- O/TiN(111) (1 ML in bulk-continuation N sites, 1/3 of the O present as OH), Cl atom (bonded to Al; accepting an H bond from O) of intact adsorbed AlMe2Cl, surface concentration Γ = 1.08 nm⁻²: RPBE ΔSCF on r2SCAN+rVV10 geometries (remark: not checked against measurements; an idealized termination; the hole is probably overscreened in this small cell) core-level Cl 2p3/2 binding-energy shift (relative to Cl bonded to Al in gaseous AlMe2Cl, after adding the adsorbate-free surface's work function) -2.84 eV
- the aqueous conversion of [GaCl(H2O)5]²⁺ (octahedral, singlet) to [GaCl(H2O)4]²⁺ (trigonal bipyramidal, singlet), balanced by liquid water: r2SCAN-D4/SMD//B3LYP-D4 with no outer waters (remark: not checked against measurements) standard Gibbs free energy change at 25 °C 31.0 kJ mol⁻¹
- acid dissociation [In(NO3)(H2O)5]²⁺ ⇌ [In(NO3)(OH)(H2O)4]⁺ + H⁺ in water, ligand, in any protonation state: nitrate: DLPNO-CCSD(T)/CBS//B3LYP-D4 plus ωB97M-V/SMD solvation with no outer waters and a literature proton hydration energy (remark: the same calculation in ωB97M-V/SMD missed its lab check; the method's mean absolute error on like measurements is 4.4 log units) −log Ka at 25 °C 0.5
- H–O bond cleavage in adsorbed OH, leaving H* and O*, on Al3Ta(110) with Al termination: rev-vdW-DF2 length of the breaking O-H bond in the transition state 1.33 Å, modulus of the imaginary harmonic frequency of the transition structure on a rigid slab 1390 cm^-1, q_Bader(ads) at the TS -1.51 e, zero-point vibrational energy correction to the forward reaction barrier -0.18 eV
- one Al atom on free-standing nanoporous graphene with a H-terminated one-ring pore (6 C atoms removed, 6 rim atoms each bonded to one H), as adsorbed, periodic sheet model with 72 atoms: r2SCAN+rVV10 work function of the atom-bearing side 4.10 eV
- amorphous SiO2 with 4.1 OH/nm², reaction O-H* + butanal → O-(butanal·H)*, 1.45 nm² surface unit cell, gas-phase pressure of 10 Pa: transition-state theory on ωB97M-V//r2SCAN+rVV10 (remark: r2SCAN+rVV10 missed its lab check on sticking probabilities; one patch of a glass that a learned potential made; the slab has a lower form) Ea(from adsorbed state, 250 °C) in the Arrhenius rate law 1.35 eV, log10 of the forward rate constant from the adsorbed state (s⁻¹) at 250 °C -0.6, log10(k_−1/s⁻¹) for the reverse step at 250 °C 4.8, base-10 logarithm of the per-site forward rate in s⁻¹ at 250 °C, assuming no reverse reaction -3.8
- WCl5 over Mo(110) half covered by a (2×1) O adlayer in threefold hollows, coverage 0.89 per nm², reacted: split into WCl4 (on Mo and O) and Cl (on Mo), 1 W-Cl bond opened: rev-vdW-DF2 (remark: not checked against measurements; other products may be lower) reaction energy for chemisorption from the gas, with reaction at the surface (negative = exothermic) -3.26 eV
- otherwise hydrogen-covered silicon (001)-(2×1) surface, reaction SiH3CH3(g) → SiH3* + CH3* (dissociative adsorption) at the two atoms of one dimer (bare Si and bare Si), 2.36 nm² surface cell: transition-state theory on HSE06-D3(BJ)//r2SCAN+rVV10 (remark: r2SCAN+rVV10 missed its lab check on barriers) decadic logarithm of the rate per available site in 1/s, from the gas phase over the barrier, at 1 Torr and 400 °C -3.6, decadic logarithm of the rate per available site in 1/s, from the gas phase over the barrier, at 1 Torr and 600 °C -2.3, decadic logarithm of the rate per available site in 1/s, from the gas phase over the barrier, at 1 Torr and 800 °C -1.3, decadic logarithm of the rate per available site in 1/s, from the gas phase over the barrier, at 1 Torr and 1000 °C -0.7, log10 of the rate coefficient in s⁻¹ for crossing the barrier out of the adsorbed state at 400 °C 2.9, log10 of the rate coefficient in s⁻¹ for crossing the barrier out of the adsorbed state at 600 °C 5.2
- layer of adsorbed Zr atoms on Si-terminated ZrSi2(021) (c < a < b setting), surface cell area 0.92 nm²: rev-vdW-DF2 (remark: lies above a mixture of thinner and denser layers in rev-vdW-DF2) eΦ at an adsorbate coverage of 8.7 per nm² 3.74 eV, average Bader charge per adsorbate at a coverage of 8.7 nm⁻² 0.57 e, eΦ at an adsorbate coverage of 10.9 per nm² 4.04 eV, average Bader charge per adsorbate at a coverage of 10.9 nm⁻² 0.47 e
- gas-phase reaction BH2N(CH3)2 → BH2NCH3 + CH3: a collision-limit estimate on ωB97M(2)//PBE0-D3(BJ) with Lindemann falloff (remark: not checked against measurements) log10 of the upper limit to the rate constant in s⁻¹ at 300 °C in 100 Pa of N2 -14.7
- Zr interstitial inside the layer of free-standing monolayer 1T-ZrS2: r2SCAN+rVV10 (remark: depends on the cell's size; a carrier spreads over the cell; the same atoms are lower as another defect; not checked against measurements) E_f^0 referenced to hcp zirconium 0.90 eV, energy of formation when neutral, zirconium-rich environment 0.90 eV, energy of formation when neutral, sulfur-rich environment 6.09 eV
- isolated neutral Y–Ru atom pair, lowest-lying state found, central collision (b = 0), energy in the centre-of-mass frame: scalar-relativistic LDA (remark: not checked against measurements) classical turning point at 1 eV 1.589 Å, classical turning point at 3 eV 1.553 Å, classical turning point at 10 eV 1.464 Å, classical turning point at 30 eV 1.320 Å, classical turning point at 100 eV 1.109 Å, classical turning point at 300 eV 0.900 Å
- dissociative ionization of gaseous GeClI2 into GeI2 + Cl⁺ + 2 e⁻ by electron impact: PBE0-D3(BJ)//ωB97X-D3(BJ) (remark: not checked against measurements) minimum energy thermochemically required for the reaction at 0 K 15.27 eV
- Br⁻ + ZnI⁺ ion-pair channel of gas-phase ZnBrI under electron impact: ωB97M-V//ωB97X-D3(BJ) (remark: not checked against measurements) minimum energy thermochemically required for the reaction at 0 K 8.79 eV
- the gas-phase reaction TeH(vinyl) → TeH2 + C2H2: r2SCAN-D4//PBE0-D3(BJ) (remark: not checked against measurements) 298 K reaction enthalpy 152.2 kJ mol⁻¹
- wurtzite AlN with Mg on 25% of the cation sites and Hf on 25% of the cation sites, with the dopants confined to every second basal plane, stress-free, Al24Mg12Hf12N48 cell, single domain: r2SCAN+rVV10 (remark: this method missed its lab check) d33 19.3 pm/V, d31 -7.2 pm/V, d15 -4.4 pm/V, clamped-film piezoelectric coefficient d33,f along c 10.55 pm/V
- AlN(0001) with 75% of the top-layer Al atoms terminated by OH and 25% by H2O, etch step *Al + *OH + HBr(g) → *Al-Br + H2O(g) (HBr turning OH into H2O), 1.00 nm² surface cell: r2SCAN+rVV10 (remark: other bonds change too; the polar slab has an unscreened field; the surface is metastable, as it has a lower form) zero-point contribution to ΔE_rxn from separated reactants to separated products 0.05 eV
- gas-phase dissociation Zr(vinyl)(OMe)3⁺ → Zr(vinyl)(OMe)2 + OCH3⁺ (rearranged): ωB97M-V//ωB97X-D3(BJ) (remark: not checked against measurements) reaction energy for dissociation at 0 K 4.05 eV
- RuAl (Pm-3m, No. 221), compressed along the [100] axis, cell otherwise free to relax: DFT (r2SCAN) compressive true stress σ_true at 12% compressive strain 48.3 GPa, compressive true stress σ_true at 14% compressive strain 60.3 GPa, compressive true stress σ_true at 16% compressive strain 72.2 GPa
- GaEt3 adsorbed on Si0.5Ge0.5(100)-(2×1), with one Cl on each dimer atom, coverage 0.82 per nm², reacted: split into GaC4H10Cl (with Cl from the surface, on Cl) and C2H5 (on Ge), 1 Ga-C bond opened: rev-vdW-DF2//r2SCAN+rVV10 (remark: not checked against measurements; one random arrangement of the alloy; other products may be lower) reaction energy for chemisorption from the gas, with reaction at the surface (negative = exothermic) -1.45 eV
- gaseous SiBr(NMe2)3, name: bromotris(dimethylamino)silane: ωB97M-V without VV10//ωB97X-D3(BJ) μ 2.56 D
- wurtzite Al0.75Sc0.25N doped with 2.08% Lu on the cation sites, zero external stress, single Al35Sc12LuN48 SQS cell, concerted ferroelectric switching via layered hexagonal geometry: DFT (LDA) (remark: the same calculation in r2SCAN+rVV10 missed its lab check; real films switch at far lower fields) intrinsic coercive field from max. dE/dP along the path, forward switching 12.9 MV/cm, ideal coercive field from the steepest point of the switching energy profile, backward 12.3 MV/cm
- VC (Fm-3m), H migration by the interstitial mechanism, no tunneling, under 1 bar of H2, as if the solution stayed dilute and no compound formed: r2SCAN+rVV10 + harmonic transition-state theory on rescaled r2SCAN geometries and vibrations (remark: not checked against measurements; run without spin, though r2SCAN would give the crystal moments) base-10 logarithm of the permeability in atoms per meter per second at 100 °C -7.9, base-10 logarithm of the permeability in atoms per meter per second at 400 °C 4.4, base-10 logarithm of the permeability in atoms per meter per second at 800 °C 10.1
- sinoite (Si2N2O), C–C complex (CN–CN), charge +1, spin 1/2, about C1 symmetry, nucleus: Si with 1 O at 1.61 Å, 2 N at 1.72 Å and 1 C at 1.87 Å, 1.87 Å from the atom with the most spin: hybrid DFT (HSE06) (remark: this charge is never the stable one; the isotropic part lacks core polarization) ²⁹Si A-tensor principal component of least magnitude 26.3 MHz, ²⁹Si principal hyperfine coupling constant (intermediate in magnitude) 27.4 MHz, largest-magnitude principal component of A(²⁹Si) 31.4 MHz